Calculated properties

DFT (r2SCAN) run on a-Hf0.68Lu0.22Al0.1O1.84 (remark: a learned potential made the glass) finished: static k value = 18.4
DFT (r2SCAN) run on a-Si0.72La0.28OxNy (N/(N+O) = 0.15) (remark: a learned potential made the glass) finished: static k value = 9.94